{"compound": "BiZr8", "space_group": "I4/mmm, tetragonal", "method": "DFT-PBEsol", "electronic density of states near the Fermi level (within about 0.2 eV) [states/eV per atom]": 1.062, "Voigt–Reuss–Hill shear modulus [GPa]": 32.68, "Young's modulus (Voigt–Reuss–Hill average) [GPa]": 88.30, "elastic modulus C11 [GPa]": 130.9, "elastic modulus C12 [GPa]": 78.83, "elastic modulus C13 [GPa]": 89.65}
{"compound": "Mg2LaPt", "space_group": "Cmcm", "method": "DFT-HSE06", "electronic density of states near the Fermi level (within about 0.2 eV) [states/eV per atom]": 0.456}